Computed values

Compound, Space group, Case, Method, Remark, Surface energy [J/m2], expt.
CuBa₂O₄, I4/mmm, "(001) face, d_slab = 6.4 Å", rev-vdW-DF2, doubtful: it includes the strain energy of another functional's geometry, 0.5, -
L12 SnPt₃, Pm-3m, "(111) face, d_slab = 4.6 Å", r²SCAN, -, 1.4, -
CaBa₄Te₅, R-3m, "(11-20) face, d_slab = 4.8 Å", GGA-PBEsol, -, 0.5, -
GaBaLiP₂, C2/m, "(110) face, d_slab = 7.6 Å", HSE, -, 0.9, -
Ti4Nb3, I4/mmm, "(110) surface, 9.2 Å film", r²SCAN, -, 2.0, -
V₂TiN, P4/nmm, "(100) face, d_slab = 6.0 Å", r2SCAN+D3(BJ)-ATM, -, 3.2, -
GaCu₂Ni₃, Cmmm, "(100) face, d_slab = 5.5 Å", LDA, doubtful: it includes the strain energy of another functional's geometry, 2.6, -
Ni₇Ti₅, P-3m1, "(10-10) face, d_slab = 12.4 Å", PET-OMat-S (machine-learned potential), -, 2.1, -
Ca2Ir2Al3, C2/m, "(001) surface, 12.8 Å film", r²SCAN, -, 1.3, -
Cd₂STe, Pmn2₁, "(100) face, d_slab = 13.1 Å", Stillinger-Weber (force field), -, 0.7, -
Li₅NBr₂, Immm, "(010) face, d_slab = 9.0 Å", HISS, doubtful: it includes the strain energy of another functional's geometry, 0.4, -
VTiO₄, P2₁/m, "(010) face, d_slab = 3.7 Å", GGA-PBEsol, -, 0.3, -
θ-Al2O3, C2/m, "(001) surface, 10.9 Å film", r²SCAN, -, 1.7, Al2O3 (phase not stated): mean surface energy = 0.9 J/m²
GaInSe₃, Cc, "(010) face, d_slab = 11.9 Å", SOGGA, doubtful: it includes the strain energy of another functional's geometry, 0.3, -
ZnHg₂Te₃, Cc, "(010) face, d_slab = 20.3 Å", r2SCAN+SOC, doubtful: it includes the strain energy of another functional's geometry, 0.2, -
Zn₂Cd₃S₅, C2, "(100) face, d_slab = 17.9 Å", LDA, doubtful: it includes the strain energy of another functional's geometry, 1.1, -